Calculated properties

- ruthenium aluminide (RuAl) in Pm3̄m, #221, S at a vacancy trap on the Al sublattice, 8 Ru and 6 Al around the sulfur atom: DFT-r2SCAN closest S-Ru contact 2.47 Å, closest S-Al contact 3.10 Å, d(S–V_Al) with the vacancy at the nearest ideal Al site 0.00 Å